When tetragonal Ta₅Re₂Pt₂ in #139 is calculated with DFT-r2SCAN, the bulk modulus is 262 GPa.

When monoclinic ZnTiSiO₅(111̄) surface in #9 is calculated with DFT-r2SCAN, the surface energy is 1.26 J/m².